Simulation summary

atomic hydrogen on the Ni-terminated (100) surface of δ-Ni₂Si (lattice axes b < a < c), precovered with 9.6 SiCl per nm², 1.05 nm² cell; rev-vdW-DF2 (remark: an adsorbed state may be short-lived); shortest bond from adsorbate H to surface Ni: 1.55 Å; shortest bond from adsorbate H to surface Si: 1.78 Å